First-principles data

| Crystal | Space group | Case | Functional | Remark | Result |
|---|---|---|---|---|---|
| In3Ir2Y3 | No. 189 | - | r2SCAN | - | ρ 9.03 g cm⁻³; energy relative to the most stable decomposition products 48 meV per atom; crystal binding energy relative to isolated atoms 4.96 eV atom⁻¹; N(EF) 0.54 per eV per atom |
| FeY16Se15S16 | No. 1 | - | r2SCAN | - | ΔHf -1.9 eV atom⁻¹ |
| ZnNd2BaO5 | No. 140 | - | r2SCAN+rVV10 | - | modulus of rigidity 71 GPa; tensile modulus 181 GPa |
| Ca6SiO8 | No. 225 | - | r2SCAN | - | B0 121 GPa |
| Ti5Ga3 | P63/mcm | - | r2SCAN+rVV10 | - | modulus of rigidity 88 GPa; tensile modulus 216 GPa |
| MoV7 | No. 166 | - | r2SCAN | - | ΔHf 0.0 eV atom⁻¹ |
| cobalt blue (CoAl2O4) | - | (110) slab | HSE06, as a correction to r2SCAN+rVV10 | - | IP (HSE06) 6.59 eV; depth of the HSE06 conduction band minimum below the vacuum level 1.50 eV |
| AlLaGe2O7 | No. 14 | - | r2SCAN+rVV10 | - | modulus of rigidity 64 GPa; tensile modulus 167 GPa |
| Hf3Si | No. 86 | interstitial N atom | r2SCAN | - | N binding energy (one added atom) 2.55 eV; effective volume of one added nitrogen atom 5.1 Å³; M_tot(host cell + one N atom) − M_tot(host cell) 0.00 μB |
| GaZn2Zr | No. 123 | - | r2SCAN | - | ρ 7.38 g cm⁻³; energy relative to the most stable decomposition products -11 meV per atom; crystal binding energy relative to isolated atoms 3.33 eV atom⁻¹; N(EF) 0.29 per eV per atom |
| Hf2Mn3Ge | P63/mmc | - | r2SCAN | - | average formation energy E_f for a vacancy set 2.45 eV |
| ZrPa4Sr7F44 | No. 1 | - | r2SCAN | the magnetic order is undecided | largest local moment 0.61 μB; spontaneous magnetization 0.03 T; lowest energy among non-FM spin configurations, referenced to FM 0.0 meV per magnetic atom |